Calculated properties

corundum (Al2O3), Si_Al-Ge_Al pair, charge state +1, total spin 1/2, approximate point group C1
functional: r²SCAN on HSE06 geometries
remark: this charge is never the stable one
total spin population on the Al atoms: 0.01 electrons
total spin population on the Ge atoms: 0.40 electrons
total spin population on the O atoms: 0.58 electrons
total spin population on the Si atoms: 0.00 electrons

α-cristobalite SiO2(101) with 2.4 OSiMe3 and 2.4 OH per nm², C atom (in a molecule with no bond to the surface; bonded to 3 H and N; one of 4 alike) of intact adsorbed Hf(NEtMe)4, coverage 0.61 per nm²
functional: PBEsol ΔSCF on r²SCAN+rVV10 geometries
remark: not checked against measurements; one of several forms of this termination
C 1s CLS referenced to C bonded to 3 H and N in free Hf(NMeEt)4, average of 4 like atoms: -0.88 eV

Si(100)-(2×1):F with F–Si–Si–F dimers, surface Si atom (bonded to F and 2 Si, and to F of the adsorbate; 1.5 Å below the adsorbate-free surface's top heavy atom) beside reacted ClF3 (split into Cl (on Si) and 3 × F (on Si)), coverage = 0.85/nm2
functional: PBEsol ΔSCF on r²SCAN+rVV10 geometries
remark: other products may be lower
Si 2p3/2 core-level binding energy (CLBE, from the surface's pre-adsorption vacuum level, aligned to one measured peak): 107.57 eV
Si 2p3/2 CLS relative to the substrate component: 1.94 eV

non-crystalline GeS2, reaction S-S + HCl → S-Cl + H-S of one molecule with one S-S bond, at one 2.06 Å bond picked for a low transition state, with the attacked S bonded to 1 S and 1 Ge, and the leaving S to 2 S at an angle of 107° to the bond
functional: r²SCAN on r²SCAN+rVV10 geometries
remark: the same calculation in r2SCAN+rVV10 missed its lab check on reaction energies; a learned potential made the glass
product-state energy with the free molecule plus empty glass as the zero of energy (negative = more stable): 1.22 eV

amorphous oxide with a metal composition of In:Ga:Zn = 5:1:3, In atom (bonded to 5 O; to 6 O without the defect; 2.34 Å from the defect) at an O vacancy (charge 0; the missing O was bonded to 2 In and 2 Zn; nearest metals Zn at 1.6 Å, Zn at 1.7 Å, In at 2.0 Å, In at 2.3 Å and Ga at 3.3 Å)
functional: LAK on r²SCAN geometries
remark: such values missed their lab check, which had only other elements; a learned potential made the glass; the structure isn't a minimum in HSE06
¹¹⁵In NMR quadrupolar coupling parameter C_Q: -159 MHz

gaseous GeBr2I, name: dibromoiodogermyl radical
functional: G0W0@ωB97X-D3(BJ)//ωB97X-D3(BJ)
remark: not checked against measurements
vertical ionization energy from occupied level 13 (counted from the HOMO, degenerate levels as one): 16.7 eV
vertical ionization energy from occupied level 14 (counted from the HOMO, degenerate levels as one): 17.3 eV
vertical ionization energy from occupied level 15 (counted from the HOMO, degenerate levels as one): 21.7 eV
vertical ionization energy from occupied level 16 (counted from the HOMO, degenerate levels as one): 24.2 eV
vertical ionization energy from occupied level 17 (counted from the HOMO, degenerate levels as one): 24.7 eV

Pd2Si (space group P-62m), interstitial Ag
functional: PBEsol on r²SCAN geometries
remark: not checked against measurements
Ag defect formation energy (reference: elemental bulk Ag): 1.05 eV

N2 on GaN(0001) where each top Ga atom carries either NH2 (three in four) or NH3 (one in four), molecular adsorption, coverage 0.95 nm⁻²
functional: RPBE-D3//r²SCAN+rVV10
remark: not checked against measurements; the slab has an unscreened polarization field
Ead (negative values indicate attraction to the surface): -0.10 eV

Ni2Al3 (space group P-3m1), Na on Al's site, the lowest of the inequivalent sites
functional: PBEsol on r²SCAN geometries
remark: not checked against measurements
solution energy of Na relative to bulk Na and bulk Al: 3.07 eV

amorphous Ga2O3, Ga atom (bonded to 4 O; 3.85 Å from the defect) at interstitial H (charge -1; as a hydroxyl; nearest metals Ga at 2.4 Å, Ga at 2.4 Å, Ga at 2.6 Å, Ga at 2.6 Å and Ga at 2.6 Å)
functional: HSE06 on r²SCAN geometries
remark: such values missed their lab check; a learned potential made the glass; metals trap two of the electrons; includes a lasting rearrangement of the glass
quadrupole interaction constant C_Q of the ⁷¹Ga nucleus: -19.9 MHz

interstitial-type Ag defect near the boundary of non-crystalline HfO2 on non-crystalline InGaZn4O7, in a-InGaZn4O7, 3.7 Å from interface 2, nearest neighbours 4 O (q = +5) and 3 O + 3 Zn (q = +1)
functional: HISS
remark: one site in one model; a metastable level in HSE06; includes a wider rearrangement of the stack; involves a charge at which the stack's own anions bond to each other; the defect moves or rebonds away from this site; not converged with the cell's size; its depth differs with its charge
+5/+4 CTL referenced to the VBM of amorphous InGaZn4O7: 1.25 eV

gas-phase TiHCl3···AlH3 adduct formed prior to ligand exchange to TiH2Cl2 and AlH2Cl, in the singlet electronic state
functional: ωB97X-D3(BJ)
MBO(H–Al) for the additional bond between reactants 1 and 2: 0.59
Hirshfeld partial charge summed over the first reactant's atoms: -0.19 e

W_Ga with added H near the a-HfO2/a-InGaZnO4 interface, distance from interface 1 into the amorphous InGaZnO4: 6.1 Å
functional: HSE06
remark: one site in one model
M_tot (spin) for charge state +2: 0.00 μ_B

Sn (space group I41/amd), white-tin-type structure, in tension along [100], other stresses relaxed
functional: PBEsol
remark: so low a stress is rough, and there may be a later peak; past the peak, where the crystal may have given way
Cauchy stress at 2.8% tensile strain: 0.42 GPa

step in which adsorbed MoF5 and adsorbed SiH3 react to give adsorbed MoF4 and adsorbed SiH3F on Si-terminated Mo5Si3(110)
functional: RPBE//rev-vdW-DF2
ETS − EIS, with the reactants adsorbed separately as the initial state: 1.58 eV

wurtzite CdS, Ar_i, atoms exchanged with reservoirs of the pure elements
functional: rev-vdW-DF2 with HSE06 band edges
remark: a lower state may be missing; not checked against measurements
ΔHf (EF = E_VBM + Eg/2): 2.13 eV
equilibrium charge state for a mid-gap Fermi level: 0.00 e

Ti2AlC (space group No. 194), vacancy-assisted Fe migration, replacing aluminum, with an aluminum-site vacancy as its partner
functional: r2SCAN
local magnetic moment on Fe in the transition state: 2.80 μ_B
transition-state relaxation volume: -0.5 Å^3
shortest Fe-Al interatomic distance at the saddle point: 2.76 Å
shortest Fe-Ti interatomic distance at the saddle point: 2.77 Å

Mo segregated to the coincidence interface between Cu(111) and N-terminated wurtzite AlN(000-1), solute replacing Cu, d = 0.8 Å from the interface plane, solute density 1/0.72 nm⁻², coincidence cell 13:9, twist 13.9°, ε(AlN) = -2.2%, -2.2%
functional: r2SCAN
remark: not checked against measurements; an idealized interface, with no sites tried inside the AlN; the cell's two interfaces act on each other across the thin layer
E_seg vs. substitutional solute in bulk Cu (E_seg < 0: segregation favored): -0.96 eV

HCOOH(ads) → HCO(ads) + OH(ads) on Ir(100)
functional: harmonic transition-state theory on optB88-vdW//rev-vdW-DF2
remark: the same calculation in rev-vdW-DF2 missed its lab check on barriers
log10 of the forward rate coefficient in s⁻¹ at 200 °C: 9.6
log10 of the forward rate coefficient in s⁻¹ at 300 °C: 9.9
log10 of the forward rate coefficient in s⁻¹ at 400 °C: 10.2
log10 of the reverse rate constant in s⁻¹ at 300 °C, per site at unit coverages: 5.1
reactive sticking coefficient at 300 °C (log10): -0.1

LiF (100), ligand transfer F* + SiI(CH3)3 → I* + SiF(CH3)3, which hands I to a top Li atom (originally bonded to 5 F), 1.18 nm² surface cell
functional: transition-state theory on rev-vdW-DF2//r²SCAN+rVV10
remark: r2SCAN+rVV10 missed its lab check on barriers; the products lie above the transition state
log10 of the kinetic constant in s⁻¹ for the adsorbed molecule passing over the barrier at 150 °C: -3.2
log10 of the kinetic constant in s⁻¹ for the adsorbed molecule passing over the barrier at 250 °C: -0.2
log10 of the kinetic constant in s⁻¹ for the adsorbed molecule passing over the barrier at 350 °C: 1.9

WC (space group No. 187), N_i, lowest-energy site, kick-out configuration with N on the C site, N coordinated by 1 C, host C displaced from lattice sites, N from NH3 releasing H2
functional: r²SCAN+rVV10 on rescaled r²SCAN geometries
remark: not checked against measurements
energy of solution ΔE_sol (ZPE not included): 4.80 eV
ZPE-corrected solution energy (ZPE from r2SCAN): 4.45 eV

reaction Al(N(CH3)2)(MeCp)* → Al(N(CH3)2)* + (MeCp)* on Al-terminated D023-ZrAl3(110)
functional: r²SCAN+rVV10//rev-vdW-DF2
remark: the same calculation in rev-vdW-DF2 missed its lab check
activation barrier relative to the adsorbed reactant: 0.70 eV

TiAl3 (space group I4/mmm), Rh on Ti's site
functional: r2SCAN
Rh Bader charge: -2.28 e
Rh site moment, m(Rh): 0.15 μ_B
trace of the relaxation volume tensor: -5.3 Å^3
shortest Rh-Al interatomic distance: 2.65 Å

Ni2Si (space group No. 62), Fe_Ni, lowest of the nonequivalent sites, elemental-reference or zero-vacancy-energy bounds for the rich limits, equilibrium with other compounds disregarded
functional: PBEsol on r²SCAN geometries
remark: not checked against measurements
dissolution energy of Fe from bulk Fe (Ni-rich): 0.42 eV
dissolution energy of Fe from bulk Fe (Si-rich): -0.51 eV